{"compound": "In3PAs2", "space_group": "Pm", "system": "44% unlike-species pairs, Pm ordering", "method": "DFT (PBEsol)", "V/N [Å^3/atom]": 27.3}
{"compound": "SrMnWO6", "space_group": "P312", "method": "DFT (PBEsol)", "V/N [Å^3/atom]": 13.2}
{"compound": "Mg6Se5S", "space_group": "P-62m", "method": "r2SCAN meta-GGA", "V/N [Å^3/atom]": 20.0}
{"compound": "Au8Al", "space_group": "C2/m", "method": "DFT (PBEsol)", "V/N [Å^3/atom]": 17.0}